Calculated properties

1. PdTl2Br4Cl2 in I4/mmm, tetragonal: HSE06 (remark: doubtful: the cell and its end members may not have kept one structure) energy of mixing from PdTl2Cl6 and PdTl2Br6 in the Fm-3m structure 1.166 meV/atom